DFT results

## NbIr [Pmma]
r2SCAN meta-GGA results
electron occupation of the 4d subshell per niobium atom: 4.2
occupied Nb 4d band center relative to the Fermi level: -2.69 eV
electron occupation of the 5d subshell per iridium atom: 7.9
occupied Ir 5d band center relative to the Fermi level: -3.23 eV

## CaAgAuGa₂ [Imm2]
r2SCAN meta-GGA results
electronic density of states at the Fermi level N(EF): 0.47 per eV per atom

## CaMg₃₀FeO₃₂ [P4/mmm]
r2SCAN+U results
me* (∥ ab): 2.7 m0
c-axis electron effective mass: 1.9 m0

## RbPSeS₂ [Immm]
r2SCAN+rVV10 results
VB1–VB2 splitting: 0.00 eV

## K₂AuBr₇ [I4/mmm]
r2SCAN+rVV10 results
me* (∥ ab): 0.21 m0

## Cd₂Si₂AsP₃ [C2]
r2SCAN meta-GGA results
VB1–VB2 splitting: 0.22 eV

## Rb₂YGaCl₆ [R-3]
r2SCAN+rVV10 results
size of the Cl NMR quadrupolar coupling CQ: 8.16 MHz
highest Cl NQR frequency: 4.10 MHz

## Ni₃Pt₂Cu [C2/m]
r2SCAN meta-GGA results
mean Bader basin volume V_Bader of Ni: 10.5 Å³
mean Bader basin volume V_Bader of Pt: 16.7 Å³
mean Bader basin volume V_Bader of Cu: 10.1 Å³

## Y₄CBi₂ [I4/mmm]
r2SCAN+rVV10 results
real part of the dielectric function at 633 nm: 5.8
dielectric loss factor ε″ at 633 nm wavelength: 5.5

## La2RuAg [P2/m]
r2SCAN meta-GGA results
ρλ figure of merit along the worst transport axis: 19.2 ×10⁻¹⁶ Ω m²

## Co₅Ga₄Ge [P4/mmm]
r2SCAN meta-GGA results
electric field gradient Vzz at Ge: -2.62 ×10²¹ V/m²
electric field gradient asymmetry η at the germanium nucleus: 0.00
size of the Ge NMR quadrupolar coupling CQ: 12.4 MHz
highest Ge NQR frequency: 2.07 MHz

## Zn₇Ga₃ [C2/m]
r2SCAN meta-GGA results
second-order elastic constant C46: -2.8 GPa